First-principles data

Task: estimate the SCAN+rVV10 result for a neutral Li interstitial defect in PtInF6 (space group P-1) (32-atom supercell, elemental reference states) (remark: doubtful: it includes the strain energy of another functional's geometry).
Answer: defect formation energy -3.68 eV

Q: What does r2SCAN+SOC give for the neutral W vacancy (4-fold site) in W3B2 (space group P4/mbm) (supercell of 30 atoms, under tungsten-rich conditions)?
A: The defect formation energy is 0.88 eV.

Q: What does AM05 give for a neutral Cd-on-Hg antisite (next to 3 S and 1 Te) in Cd2Hg2S3Te (space group Pm) (32-atom cell, from the pure elements) (remark: doubtful: it includes the strain energy of another functional's geometry)?
A: The defect formation energy is -0.75 eV.

Task: estimate the vdW-DF-C09 result for the neutral Te vacancy (site 1 of 3) in a sheet of PtPdTe3Se (24-atom supercell, elemental reference states).
Answer: defect formation energy 1.67 eV

Q: What does r2SCAN meta-GGA give for a neutral Ag-on-In antisite defect in Pd2Au3AgIn3 (space group P-62m) (27-atom supercell, elemental reference states)?
A: The defect formation energy is 0.17 eV.

Q: What does PET-OMAD-S (machine-learned potential) give for a neutral Nb vacancy (site 1 of 3) in TaNb3VN5 (space group P3m1) (40-atom cell, from the pure elements)?
A: The defect formation energy is 3.16 eV.

Q: What does r2SCAN meta-GGA give for the neutral Pd vacancy in Sc5PtPd2 (space group Fmmm) (32-atom supercell, elemental reference states)?
A: The defect formation energy is 2.01 eV.

Task: estimate the HSE06 hybrid DFT result for the neutral Se vacancy (next to 3 Cr and 1 Zn) in Zn2Cr3GaSe8 (space group R-3m) (28-atom supercell, elemental reference states) (remark: not the ground state; doubtful: it includes the strain energy of another functional's geometry).
Answer: defect formation energy 2.75 eV

Task: estimate the HSE06 hybrid DFT result for the neutral Te vacancy in Ge2TeS2 (space group Cc) (30-atom supercell, elemental reference states).
Answer: defect formation energy 0.93 eV

Q: What does HSE06 hybrid DFT give for a neutral Mg-on-Zn antisite (site 4 of 5) in MgZn5SSe5 (space group Pm) (24-atom cell, from the pure elements)?
A: The defect formation energy is -1.03 eV.

Q: What does HSE06+D3(BJ) give for a neutral Se vacancy (site 1 of 3) in Hf2Ta2S5Se3 (space group P3m1) (36-atom cell, from the pure elements) (remark: doubtful: it includes the strain energy of another functional's geometry)?
A: The defect formation energy is 4.19 eV.

Q: What does r2SCAN meta-GGA give for a neutral O interstitial defect in Mo2C (space group Pnnm) (supercell of 24 atoms, under molybdenum-rich conditions)?
A: The defect formation energy is -0.61 eV.

Task: estimate the HSE06 hybrid DFT result for a neutral Si vacancy (8-fold site) in SrRh4Si3 (space group P4/mmm) (32-atom cell, from the pure elements) (remark: doubtful: it includes the strain energy of another functional's geometry).
Answer: defect formation energy 5.24 eV

Task: estimate the optB86b-vdW result for a neutral Zr-on-Rh antisite defect in ZrRhCuSi2 (space group I-4m2) (25-atom supercell, elemental reference states) (remark: doubtful: it includes the strain energy of another functional's geometry).
Answer: defect formation energy 2.24 eV

Q: What does DFT-LDA give for a neutral Ba self-interstitial in CsBaIrH6 (space group F-43m) (72-atom supercell, elemental reference states) (remark: doubtful: it includes the strain energy of another functional's geometry)?
A: The defect formation energy is 1.47 eV.

Q: What does r2SCAN+D4 give for the neutral P vacancy in InGaAl2P4 (space group I-42m) (40-atom supercell, elemental reference states) (remark: doubtful: it includes the strain energy of another functional's geometry)?
A: The defect formation energy is 4.14 eV.

Task: estimate the vdW-DF3-opt2 result for the neutral Se vacancy (site 6 of 6) in Hf3ZrS2Se6 (space group P3m1) (36-atom supercell, elemental reference states) (remark: doubtful: it includes the strain energy of another functional's geometry).
Answer: defect formation energy 3.10 eV

Q: What does r2SCAN+rVV10 give for the neutral Mn vacancy in a sheet of TiMn2S6 (27-atom supercell, elemental reference states) (remark: doubtful: it includes the strain energy of another functional's geometry)?
A: The defect formation energy is 4.65 eV.

Task: estimate the DFT-LDA result for a neutral F vacancy (site 2 of 6) in Ag3SbF12 (space group P-1) (32-atom cell, from the pure elements) (remark: doubtful: it includes the strain energy of another functional's geometry).
Answer: defect formation energy 2.15 eV

Q: What does HSE06 hybrid DFT give for a neutral Sr vacancy in SrCaZn2Si2 (space group P-3m1) (24-atom cell, from the pure elements) (remark: doubtful: it includes the strain energy of another functional's geometry)?
A: The defect formation energy is 3.61 eV.

Q: What does PET-OMat-S (machine-learned potential) give for a neutral Al vacancy (5-fold site) in Ca2Au4InAl3 (space group P-4m2) (30-atom cell, from the pure elements)?
A: The defect formation energy is 1.23 eV.

Q: What does MACE-MPA-0 (machine-learned potential) give for a neutral Pb-on-Ge antisite (site 2 of 3) in PbGe4O9 (space group C2) (28-atom cell, from the pure elements)?
A: The defect formation energy is 3.27 eV.

Task: estimate the DFT-LDA result for a neutral Se vacancy (next to 3 Cd and 1 Hg) in Cd3HgSe2Te2 (space group Pm) (32-atom cell, from the pure elements) (remark: doubtful: it includes the strain energy of another functional's geometry).
Answer: defect formation energy 2.33 eV

Task: estimate the HSE06 hybrid DFT result for the neutral Rh vacancy in LaRuRhAs2 (space group I-4m2) (25-atom supercell, elemental reference states) (remark: doubtful: it includes the strain energy of another functional's geometry).
Answer: defect formation energy 1.48 eV